the aqueous cleavage of the Si-N bond of Si(OH)3-NHSiH3 (a cluster model of silicon nitride) by water, 2 further explicit waters, in pure water, associative path
functional: PBE0-D3(BJ)/SMD//B3LYP-D4
remark: this method missed its lab check; ωB97M-V's Si-N barriers are far below those from measured etch rates
activation free energy at 25 °C (largest rise from the reactants or any earlier minimum): 85.3 kJ/mol
per-bond log10 TST rate (rate in s⁻¹) in water alone at T = 25 °C: -2.1

clean (-111) surface of monoclinic ZrO2, ordered monolayer of the alcohol C10H5F17O (R-OH → RO* + H*, R = 1H,1H,2H,2H-perfluorodecyl, H* on a surface anion), coverage 3.38 molecules nm⁻², 3 per surface cell
functional: optB88-vdW on rev-vdW-DF2 geometries
remark: not checked against measurements; protons moved, so the layer isn't quite the equation's product
monolayer formation energy per molecule from the uncoated substrate and the vapor (negative values favorable): -2.48 eV

tetragonal-phase (P4mm) BaTiO3 (001) capacitor with a SrO-ended SrRuO3(001) lower electrode and a Pd(001) upper electrode, shorted, 17 cation planes thick, ending in TiO2, cubic perovskite SrRuO3 and fcc Pd strained to fit the film, abrupt single-domain model, polarized away from the top interface, at the interface that the polarization points away from
functional: r²SCAN+rVV10
remark: not checked against measurements
areal density of contacts between oxygen in the film and palladium in the electrode: 12.7 per nm²
d_min(O_film–Pd_electrode): 2.12 Å
⟨d⟩ of O(film)–Pd(electrode) contacts: 2.12 Å
areal density of contacts between titanium in the film and palladium in the electrode: 25.4 per nm²
d_min(Ti_film–Pd_electrode): 2.97 Å
⟨d⟩ of Ti(film)–Pd(electrode) contacts: 2.97 Å

amorphous SiO2 with 4.1 OH per nm², Ge atom (in GeH2; bonded to 2 H, and to 2 O of the surface) of the adsorbed product of the step O-H* + O-GeH3* → (O)2GeH2* + H2 (earlier: Ge2H6 binds at O-H and loses GeH3 as GeH4; GeH3 = germyl), coverage 0.69 per nm²
functional: r²SCAN on r²SCAN+rVV10 geometries
remark: one small patch, and a learned potential made the glass; the surface is metastable, as it has a lower form; the product may have lower forms
ground-state QTAIM charge of Ge: 1.90 e
Bader charge of Ge with the core hole (hole charge included): 2.09 e
core-hole-induced increase in the adsorbate's Bader electron count (overestimates CT): 0.37

amorphous Ga-Zn oxide (Ga:Zn = 5:1), O atom (of a hydroxyl; neighbours Ga at 1.87 Å (which has 4 O), Ga at 1.91 Å (4 O); H at 0.988 Å; 0.99 Å from the defect) at two interstitial H from a split H2 (charge 0; as one H on metal and a hydroxyl; the metals nearest to either H are Ga at 1.6 Å, Ga at 2.4 Å, Ga at 2.5 Å, Zn at 2.8 Å and Ga at 3.0 Å)
functional: HSE06 on r²SCAN geometries
remark: such values missed their lab check; a learned potential made the glass
nuclear quadrupole coupling constant C_Q of ¹⁷O: 7.78 MHz
quadrupolar asymmetry: 0.44

corundum (alumina), Mo_{Al} defect, net magnetization 3 μB (q = 0), 2 μB (q = -1)
functional: HISS
remark: a lower electronic state was found; such barriers missed their lab check, and real ones can be far lower
ΔEb for e⁻ capture (Marcus), initial charge state 0: 0.15 eV

cubic cobalt (Fm-3m), interstitial-interstitial C–N complex, 108-site supercell, pair separation 3.70 Å, 1 common host neighbor, C coordinated by 6 Co and N by 6 Co
functional: DFT (r2SCAN)
C magnetic moment: 0.11 μB
N magnetic moment: 0.02 μB

reaction tmeda* → CH3N(CH3)CH2CHN(CH3)CH3* + H* on Al-terminated NiAl(100), tmeda: tetramethylethylenediamine
functional: optB88-vdW//rev-vdW-DF2
remark: not checked against measurements
reaction energy for separately adsorbed reactants and products: -0.73 eV

amorphous phase of In-Ga-Zn-O with 2:1:2 cation stoichiometry, O atom (bonded to 1 In and 2 Zn; 2.81 Å from the defect) at an O vacancy holding two H (charge +2; as one H on metal and a hydroxyl; the missing O was bonded to 2 In and 1 Zn; nearest metals In at 1.8 Å, Zn at 2.5 Å, Zn at 2.7 Å, In at 2.8 Å and Zn at 3.2 Å)
functional: LAK on r²SCAN geometries
remark: such values missed their lab check; a learned potential made the glass; the structure isn't a minimum in HSE06; includes a lasting rearrangement of the glass
nuclear quadrupole coupling constant C_Q of ¹⁷O: 4.91 MHz

Nb-doped MgZnO2 (Pmc2₁) with 3.12% of the Zn sites replaced by Nb (6.6×10²⁰ cm⁻³), atomically ordered alloy, neutral dopants on a regular lattice, r2SCAN cell of the dopant-free crystal, SOC off
functional: TASK on r²SCAN geometries
remark: not checked against measurements
net magnetic moment per dopant: 2.02 μB
site-projected magnetic moment of Nb: 1.58 μB
magnetic moment on the atoms neighboring Nb: 0.01 μB

amorphous In-Zn mixed oxide with a molar In-to-Zn ratio of 5:1, In atom (bonded to 6 O; 2.95 Å from the defect) at interstitial H (charge -1; as a hydroxyl; nearest metals In at 2.6 Å, In at 2.6 Å, In at 2.7 Å, Zn at 2.9 Å and In at 2.9 Å)
functional: DFT (r2SCAN)
remark: such values missed their lab check, which had only other elements; a learned potential made the glass; it may ionize in a larger cell; metals trap two of the electrons, and in HSE06 such forms are almost never as stable as charge +1; includes a lasting rearrangement of the glass
quadrupole coupling constant C_Q of ¹¹⁵In: -116 MHz
quadrupolar asymmetry: 0.72

Co in place of Si at the coincidence-lattice heterointerface of C54 TiSi2(001) and Ti-terminated TiN(111), 1.38 nm² per solute atom, 7:19 coincidence of surface unit cells, 4.2° in-plane rotation, strain in TiN of -3.1% and -3.6%, a-axis shortest and c-axis longest
functional: DFT (r2SCAN)
remark: not checked against measurements; an idealized interface, with no sites tried inside the TiN; may depend strongly on the coverage; the host has moments that may be an artifact; the interface was relaxed in a higher electronic state; the conductor would break within itself first
FS segregation energy on the TiN side of the fracture with respect to substitutional solute in bulk TiSi2 (negative favors segregation): -0.28 eV

the reaction H2* → 2 H* on Ir(111) precovered with 5.8 I per nm², 1.03 nm² cell
functional: RPBE//rev-vdW-DF2
remark: not checked against measurements; an adsorbed state may be short-lived; only a state on top of the layer, and a chemisorbed one may have been missed
reaction energy for separately adsorbed reactants and products: -0.66 eV

Zn-doped AlP (F-43m, 7.6×10²⁰ cm⁻³, 3.12% of Al sites substituted), periodic dopants in charge state q = 0, undoped lattice parameters from r2SCAN, w/o SOC
functional: DFT (r2SCAN)
remark: not checked against measurements
hole–dopant scattering potential (rms matrix element × cell volume) for states 0.57 Å⁻¹ apart and 0.15 eV from the band edge: 64 eV Å³

cubic lithium fluoride (Fm-3m), under [110] uniaxial tensile stress
functional: RPBE
true tensile stress at 1% strain: 0.97 GPa
true tensile stress at 2.5% strain: 2.28 GPa
true tensile stress at 5% strain: 4.10 GPa
true tensile stress at 7.5% strain: 5.51 GPa
true tensile stress at 10% strain: 6.59 GPa
true tensile stress at 12.5% strain: 7.34 GPa

interstitial H near the interface of HfO2/SiO2 on Si(110), 3.4 Å into the Si from interface 1, the upper (110) face of Si against SiO2, bonded to 2 Si at charge +1, bonded to 1 Si at charge -1
functional: HISS
remark: one site in one model; its depth differs with its charge; the same calculation in HSE06 missed its lab check
E(+1/-1) − EV, with EV of Si: 1.14 eV

clean Ti(0001) single-crystal surface, ordered monolayer of the amine C10H6F17N (R-NH2 → RNH2*, R = 1H,1H,2H,2H-perfluorodecyl), coverage 2.69 molecules nm⁻², 1 per surface cell
functional: BEEF-vdW on rev-vdW-DF2 geometries
remark: not checked against measurements; r2SCAN+rVV10's magnetism here may be an artefact; without spin, though the layer may be magnetic
monolayer formation energy per molecule from the uncoated substrate and the vapor (negative values favorable): -1.75 eV

Ru(cyclo[CH2CHCHCHCHCH])(C6H6) adsorbed on Al/Ru-terminated RuAl(110)
functional: r²SCAN+rVV10//rev-vdW-DF2
remark: the same calculation in rev-vdW-DF2 missed its lab check; an adsorbate's ring lies on the surface, and has nearly left its metal; the slab's lower magnetic state isn't used
formation energy with Ru(s), CH4(g) and H2(g) as reference states: 12.58 eV

Ga vacancy near the interface of SiO2 on the polar faces of GaN, 0.6 Å into the GaN from interface 1, the Ga face, (0001), of GaN against SiO2, at a site bonded to 3 N + 1 O, Fermi level at the VBM of GaN, against α-Ga
functional: hybrid DFT (HSE06)
remark: one site in one model; includes a wider rearrangement of the stack; a hybrid's energy for a metal is a doubtful reference; not checked against measurements
E_f (q = +4): 1.06 eV
E_f (q = +1): 2.97 eV
E_f (q = -2): 11.00 eV

a-SnO2, one N2 molecule, energetically preferred site in one glass model, centered 2.13 Å from the nearest atom of the unperturbed network, closest approach N–Sn at 2.26 Å, guest at rest
functional: r²SCAN+rVV10
remark: a learned potential made the glass; for the intact gas, which may also react with the glass
harmonic vibrational frequency of the guest's highest mode with the glass atoms frozen: 2480 cm⁻¹
2nd highest harmonic frequency of the guest (host atoms fixed): 380 cm⁻¹
guest harm. vib. freq. (3rd highest, glass fixed): 330 cm⁻¹
rigid-host harmonic frequency ω of guest mode 4 (in descending order of frequency): 300 cm⁻¹
rigid-host harmonic frequency ω of guest mode 5 (in descending order of frequency): 230 cm⁻¹
rigid-host harmonic frequency ω of guest mode 6 (in descending order of frequency): 200 cm⁻¹

amorphous phase of In-Ga-Zn-O with 1:3:6 cation stoichiometry, O atom (bonded to 1 In and 2 Ga; 3.83 Å from the defect) at an O vacancy (charge 0; the missing O was bonded to 1 Ga and 3 Zn; nearest metals Zn at 1.5 Å, Ga at 2.2 Å, Zn at 2.4 Å, Zn at 2.6 Å and Ga at 3.1 Å)
functional: DFT (r2SCAN)
remark: not checked against measurements; a learned potential made the glass; it may ionize in a larger cell; with the core hole its sign may differ
O 1s BE shift (initial state only) vs. mean O BE of the defect-free film: 0.26 eV
ΔEB(O 1s, initial state) with respect to the same site in the defect-free cell: 0.04 eV

pristine β-Si3N4(10-10), C atom (bonded to 3 H and N; one of 8 alike) of intact adsorbed Hf(NMe2)4, at a coverage of 0.76/nm²
functional: PBEsol ΔSCF on r²SCAN+rVV10 geometries
remark: its lab check passed, but had no case like this; at best metastable, as a reacted form is lower; a bond of the surface opens
C 1s binding energy (referenced to the vacuum level of the adsorbate-free surface, calibrated to one measured line): 292.53 eV

cubic gallium arsenide (F-43m), Zn in an interstitial site at the Ga core of the perfect 60° dislocation, Burgers vector 1/2⟨110⟩, line along ⟨110⟩, glide plane (111), core structure: glide set, with a 5/7 ring and a single period, one defect per 16.0 Å of line
functional: DFT (r2SCAN)
dNN(Zn) at the dislocation core, q = 0: 2.35 Å
Löwdin charge on Zn at the dislocation core in charge state 0: 1.24 e
distance from the dislocation core center to the most stable site, q = 0: 1.0 Å
percentage excess in Voronoi volume, in the pristine core, at its preferred site in charge state 0: 0.6 %

clean Ni(111) single-crystal surface, ordered monolayer of the carboxylic acid C3H6O2 (R-COOH → RCOO* + ½ H2, R = ethyl), coverage 4.81 molecules nm⁻², 1 per surface cell
functional: optB88-vdW on rev-vdW-DF2 geometries
remark: not checked against measurements
monolayer formation energy per molecule from the uncoated substrate and the vapor (negative values favorable): -1.18 eV

hydroxylated wz-ZnO(0001) with 5.6 bridging OH per nm², reaction O-SnMe3* + H2O → O-SnMe2(OH)* + CH4 (co-reactant's ligand exchange; following O-H* + SnMe4 → O-SnMe3* + CH4; the grafted Sn is bonded to one O of the surface), slab model with a 1.08 nm² lateral cell
functional: rev-vdW-DF2//r²SCAN+rVV10
remark: r2SCAN+rVV10 missed its lab check on barriers; a higher saddle may lie on the way; the barrier may be largely the molecule's release from another site; the polar slab has an unscreened field; the saddle covers only a later part of the step; the saddle covers only part of the step
Eb,rev referenced to the adsorbed products: 1.35 eV

wurtzite GaN with Mg on 25% of the cation sites and Mo on 8.33% of the cation sites, stress-free, one quasi-random Ga32Mg12Mo4N48 cell, lowest unconstrained path found for polarization reversal in 48 formula units
functional: HSE06 on r²SCAN+rVV10 geometries
calculated energy gap (at the transition state): 1.28 eV

the aqueous reaction HF + Hf(OH)(OSiH3)3 → SiH3(OH) + HfF(OH)(OSiH3)2, undissociated molecules at 1 mol/L in pure water, no explicit solvent
functional: ωB97M-V/C-PCM//B3LYP-D4
remark: checked against only a few measurements
ΔG of reaction (25 °C): -28.4 kJ/mol

bixbyite In2O3 (Ia-3), Ga on In's site next to Zn on In's site, charge 0, spin 1/2, on the In site with 6 O at a mean 2.18 Å and the In site with 6 O at a mean 2.19 Å, about C1 symmetry, nucleus: In with 6 O at 2.13 to 2.27 Å, 4.83 Å from the atom with the most spin
functional: PBEsol on HSE06 geometries
remark: a lower, rearranged state exists; the isotropic part lacks core polarization
A_iso(¹¹⁵In): -43.5 MHz
axial component of the ¹¹⁵In hyperfine tensor, (A∥ − a_iso)/2: 2.21 MHz

bare Ta(110), reaction NMe2* + H* → HNMe2 (ligand's removal by adsorbed hydrogen; following HNMe2 → NMe2* + H*), 1.23 nm² cell
functional: transition-state theory on rev-vdW-DF2//r²SCAN+rVV10
remark: not checked against measurements; the products lie above the transition state
log10 of the rate constant in s⁻¹ at 100 °C: -9.9
log10 of the rate constant in s⁻¹ at 200 °C: -4.8
log10 of the rate constant in s⁻¹ at 300 °C: -1.5
log10 of the rate constant in s⁻¹ at 400 °C: 0.8

β-ZrF4(100) slab with one ZrF4 unit added, reaction Zr(HCOO)3* + F* → ZrF(HCOO)3(g) at the added Zr atom (originally bonded to 6 F), periodic surface cell, 1.54 nm² in area
functional: HSE06-D3(BJ)//r²SCAN+rVV10
remark: not checked against measurements
energy to desorb the etch product: 3.22 eV

(2×1)-reconstructed Si(100) surface with each dimer atom capped by one H, C atom (in C7H7O; bonded to H and 2 C; one of 5 alike) of reacted benzaldehyde (turned into C7H7O (with H from the slab, on Si)), at a coverage of 0.85/nm²
functional: HSE06 ΔSCF on r²SCAN+rVV10 geometries
remark: not checked against measurements; other products may be lower
core-level C 1s binding-energy shift (relative to C bonded to H and 2 C in gaseous benzaldehyde, a mean over 5 such atoms): -1.65 eV

aqueous Si(OH)3-OSi(OH)3 + HF reaction (Si–O cleavage, SiO2 cluster model), no further explicit waters, etchant at 1 mol/L, associative path
functional: ωB97M-V/C-PCM//B3LYP-D4
remark: this method missed its lab check; the change with temperature is unreliable
log10(k_Eyring/s⁻¹) per bond at 80 °C with 1 mol/L etchant: -3.0